DFT results

[DFT (r2SCAN)] Mg2NiRuGe2 (magnesium nickel ruthenium germanide) (Ibam): unscreened Drude plasma energy = 3.24 eV, smallest principal value of unscreened ħω_p = 2.58 eV, energy of the lowest plasmon mode = 17.35 eV, plasmonic quality factor −ε_1/ε_2 at 633 nm = 0.05, solar absorptance α_s (opaque) = 48 %, daylight transmission at 10 nm thickness = 34 %
[DFT (r2SCAN)] YAgAu intermetallic (Cmcm): unscreened Drude plasma energy = 4.41 eV, smallest principal value of unscreened ħω_p = 4.32 eV, energy of the lowest plasmon mode = 10.94 eV, solar absorptance α_s (opaque) = 48 %, daylight transmission at 10 nm thickness = 27 %, spectral width of the indefinite-permittivity range = 0.00 eV